{"formula": "monoclinic TiCo2PtSi4", "sg": "Pm", "xc": "SevenNet-0 (machine-learned potential)", "average volume per atom [Å³/atom]": 13.6}